Calculated properties

Formula & Case & Functional & Remark & Result \\
\hline
bare Cu(111) substrate & ordered monolayer of the carboxylic acid C13H26O2 (R-COOH → RCOO* + ½ H2, R = dodecyl), packing density 4.55 molecules/nm², 1 per supercell & rev-vdW-DF2 & this kind of calculation missed its lab check & adlayer thickness from the outermost atom of the uncoated surface to that of the adsorbates, disregarding hydrogen 15.1 angstrom \\
a-Si3N4 with 4.3 NH2/nm² and 4.3 NH/nm² & reaction N-H* + MoO2Cl2 → N-MoO2Cl* + HCl at a full inhibitor layer of 1,2-ethanedithiol (bound by ethanedithiol + NH2* → C2H5S2* + NH3; 3.4 per nm²), cell footprint 1.16 nm² & rev-vdW-DF2//r2SCAN+rVV10 & not checked against measurements; its edge-sharing tetrahedra may be unusually reactive; one patch of a glass that a learned potential made; the reference layer relaxed to a lower form; the slab has a lower form & ΔE‡ relative to the separated reactants 0.77 eV; surface reaction barrier starting from the adsorbed state 1.31 eV; final-state energy with products adsorbed, relative to reactants at infinite separation 0.44 eV; reaction energy to the fully separated products, referenced to the separated reactants 0.46 eV \\
F-bearing a-HfO2 in a rearranged geometry after 1:2 exchange of O for F at 3.3 O sites/nm² & reaction O(surface) + 2 HF(g) → 2 F(surface) + H2O(g), simulation cell with a 1.20 nm² cross-section parallel to the surface & RPBE//r2SCAN+rVV10 & not checked against measurements; a rebuilt layer, which a real surface needn't reach; one patch of a glass that a learned potential made; the slab may be too thin & coverage-averaged reaction energy, 0 → this coverage -1.21 eV; mean energy of reaction for raising the coverage from 2.5 per nm² to this value -0.96 eV \\
B4 ZnO & boron-on-zinc substitution, charge state +1, free-carrier scattering neglected, defect concentration 1 × 10²⁰ cm⁻³, directionally averaged & HSE06 (partly with r2SCAN force constants) + T-matrix and Boltzmann transport & the same calculation in r2SCAN missed its lab check on dopants that give free carriers & phonon thermal conductivity at 300 K with the defect's mass mismatch but unchanged force constants 48.2 W m-1 K-1 \\
reaction Rh(CH2CHCH2)* + O* → Rh(CH2CHCH)* + OH* on the Rh(211) surface & - & harmonic transition-state theory on r2SCAN+rVV10//rev-vdW-DF2 & the same calculation in rev-vdW-DF2 missed its lab check on barriers; the slab's lower magnetic state isn't used & log10 of the forward rate constant in s⁻¹ at 200 °C, per site at unit coverages -0.5; log10 of the forward rate constant in s⁻¹ at 300 °C, per site at unit coverages 1.8; log10 of the forward rate constant in s⁻¹ at 400 °C, per site at unit coverages 3.4; log10 of the reverse rate constant in s⁻¹ at 300 °C, per site at unit coverages 0.0 \\
gaseous Co(EtCp) & name: (ethylcyclopentadienyl)cobalt & ωB97M-V//ωB97X-D3(BJ) & - & Co 4s weight in the excess-electron MO of the relaxed anion 72 %; excess-electron orbital weight outside the occupied free-atom shells (relaxed anion) 24 %; r.m.s. radius of the attached electron's orbital in the geometry-optimised anion 2.4 angstrom \\
the gas-phase insertion MoF5 + SiH2 → Mo(SiH2F)F4 & - & PW6B95-D3(BJ)//ωB97X-D3(BJ) & the same calculation in ωB97M-V missed its lab check on transition metals' reaction enthalpies & heat of reaction ΔH at 298 K -288.4 kJ/mol \\
non-crystalline In–Ga–Zn oxide with [In]:[Ga]:[Zn] = 5:1:6 & O atom (neighbours Zn at 1.90 Å (which has 4 O), In at 2.10 Å (6 O), In at 2.16 Å (6 O)), pristine, quenched model 2, 1 eV broadening, energies calibrated against the measured ZnO peak & LAK with a full core hole on r2SCAN geometries & not checked against measurements; a learned potential made the glass & σ_peak (O K-edge absorption, 1st of 2 peaks) 1.13 Mb; X-ray absorption cross-section σ at the 2nd of 2 O K-edge peaks 0.77 Mb \\
amorphous In-Ga oxide (In:Ga = 1:1) & nearest metal to an H on metal at an O vacancy holding one H (charge +1) & DFT-r2SCAN & such values missed their lab check, which had only other elements; a learned potential made the glass; some sites include a lasting rearrangement of the glass & average magnitude of C_Q = e²qQ/h for ¹¹⁵In over 4 sites where the species is In 240 MHz; min abs(C_Q) for ¹¹⁵In over 4 sites where that atom is In 206 MHz; upper end of the range of ¹¹⁵In C_Q magnitudes at 4 indium sites 285 MHz; spread (1 s.d.) in the absolute value of the nuclear quadrupole coupling constant C_Q of ¹¹⁵In among 4 sites where the atom is indium 35 MHz \\
gas-phase dissociation 1-C4F8 → C2F5 + C2F3 & parent molecule: octafluoro-1-butene & PBE0-D3(BJ)//ωB97X-D3(BJ) & not checked against measurements & bond cleavage energy at 0 K 4.36 eV \\
CF2 on NH2/OH/NH-terminated amorphous Si2N2O (1.7/3.4/3.4 groups per nm²) & associative (non-dissociative) adsorption at 0.85 nm⁻² & r2SCAN+rVV10 & one small patch, and a learned potential made the glass; the surface is metastable, as it has a lower form; at best metastable, as a reacted form is lower in r2SCAN+rVV10 & minimum C-N distance between adsorbate C and surface N 1.59 angstrom; closest H···F hydrogen-bonding contact, surface O-H as donor 1.99 angstrom; largest Δr(C–F) upon adsorption 0.102 angstrom \\
epitaxial Rh film lattice-matched in plane to single-layer MoS2 & - & r2SCAN+rVV10 & this method missed its lab check on wetting & per-atom energy of deposited monolayer 1 relative to the unstrained bulk metal (negative if the film wets the substrate) 1.80 eV; differential formation energy per atom of monolayer 2 (reference: unstrained bulk metal) 0.86 eV; differential formation energy per atom of monolayer 3 (reference: unstrained bulk metal) 0.56 eV; change in surface energy on adding the first monolayer, relative to the bulk metal 3.30 J/m²; cohesive energy per atom of the first monolayer on the substrate, including film–substrate bonding, vs. free atoms (positive = bound) 3.99 eV \\
an isolated pair of neutral In and Lu atoms & lowest electronic state found, head-on collision, by centre-of-mass energy & scalar-relativistic PBE0 & not checked against measurements & minimum interatomic separation R_min in a collision at 1 eV 2.222 angstrom; minimum interatomic separation R_min in a collision at 3 eV 2.075 angstrom; minimum interatomic separation R_min in a collision at 10 eV 1.815 angstrom; minimum interatomic separation R_min in a collision at 30 eV 1.530 angstrom; minimum interatomic separation R_min in a collision at 100 eV 1.223 angstrom; minimum interatomic separation R_min in a collision at 300 eV 0.966 angstrom \\
SiO2(101) (α-cristobalite, starting termination 4.9 F/nm², then O → 2 F at 2.5 sites/nm²) & simulation cell with a 1.63 nm² cross-section parallel to the surface & r2SCAN+rVV10 & from a provisional projection & initial mean ICOHP of intact Si–O backbonds, surface Si later bonded to 1 added F -9.09 eV; average Si-O back-bond ICOHP after surface modification (unbroken bonds, surface Si with 1 added F) -9.26 eV \\
bare Mo(110) & reaction MeSH → CH3S* + H* (by C-H scission; MeSH = methanethiol), 1.12 nm² cell & rev-vdW-DF2//r2SCAN+rVV10 & not checked against measurements & annealed-surface reaction energy, separated reactants to adsorbed products -2.05 eV \\
gas-phase dissociation GaCl2(NEtMe) → GaCl2 + NEtMe & - & B2GP-PLYP-D3(BJ)//ωB97X-D3(BJ) & not checked against measurements & bond cleavage energy at 0 K 3.23 eV \\